DFT results

When orthorhombic CuInHfS3 (space group Cmcm) (temperature: 900, bands: hse06, carriers: electrons, doping: 19) is calculated with AMSET without the carriers' screening of phonons (r2SCAN's bands fitted to HSE06's, with spin-orbit coupling), the thermoelectric power from AMSET for 10¹⁹ electrons/cm³ at 900 K is -564 uV/K, the maximum n-type power factor at 900 K (AMSET) is 17.8 μW/(cm K²), the peak n-type thermoelectric power factor S²σ at 900 K along the most favorable axis, from AMSET is 48.9 μW/(cm K²), the n-type power factor anisotropy at 900 K (AMSET, best-axis peak over worst-axis value at the same doping) is 41.4 and the peak n-type ZT at 900 K with an assumed lattice thermal conductivity is 0.99.

When Sr2BiI (space group R-3m) (temperature: 900, bands: hse06, carriers: electrons, doping: 19) is calculated with AMSET without the carriers' screening of phonons (r2SCAN's bands fitted to HSE06's, with spin-orbit coupling), the thermoelectric power from AMSET for 10¹⁹ electrons/cm³ at 900 K is -446 uV/K, the maximum n-type power factor at 900 K (AMSET) is 14.8 μW/(cm K²), the peak n-type thermoelectric power factor S²σ at 900 K along the most favorable axis, from AMSET is 15.4 μW/(cm K²), the n-type power factor anisotropy at 900 K (AMSET, best-axis peak over worst-axis value at the same doping) is 1.1 and the peak n-type ZT at 900 K with an assumed lattice thermal conductivity is 0.80.

We ran AMSET without the carriers' screening of phonons (r2SCAN's bands fitted to HSE06's, with spin-orbit coupling) on La2GeI2 (space group R-3m) (temperature: 900, bands: hse06, carriers: electrons, doping: 19) and found that its thermoelectric power from AMSET for 10¹⁹ electrons/cm³ at 900 K is -371 uV/K, its maximum n-type power factor at 900 K (AMSET) is 21.0 μW/(cm K²), its peak n-type thermoelectric power factor S²σ at 900 K along the most favorable axis, from AMSET is 31.5 μW/(cm K²), its n-type power factor anisotropy at 900 K (AMSET, best-axis peak over worst-axis value at the same doping) is 291.0 and its peak n-type ZT at 900 K with an assumed lattice thermal conductivity is 1.10.

We ran AMSET without the carriers' screening of phonons (r2SCAN's bands fitted to HSE06's, with spin-orbit coupling) on Au3Ge5P6 (space group I-43m) (temperature: 900, bands: hse06, carriers: electrons, doping: 19) and found that its thermoelectric power from AMSET for 10¹⁹ electrons/cm³ at 900 K is -370 uV/K, its maximum n-type power factor at 900 K (AMSET) is 91.8 μW/(cm K²), its peak n-type thermoelectric power factor S²σ at 900 K along the most favorable axis, from AMSET is 91.8 μW/(cm K²), its n-type power factor anisotropy at 900 K (AMSET, best-axis peak over worst-axis value at the same doping) is 1.0 and its peak n-type ZT at 900 K with an assumed lattice thermal conductivity is 3.25.